| Formula | System | Functional | Remark | Energy to split into adsorbed clusters of 4 and 2 atoms [eV] |
|---|---|---|---|---|
| 6-atom molybdenum cluster on the bare (0001) face of β-Si₃N₄ | most favorable adsorption geometry found, cluster unreacted with the surface | rev-vdW-DF2 | the same calculation in r2SCAN+rVV10 missed its lab check; an atom lies within the surface; includes a change of depth between the clusters; a cluster reacted with the surface in this method; the surface is metastable, as it has a lower form; the flat form isn't level | -1.67 |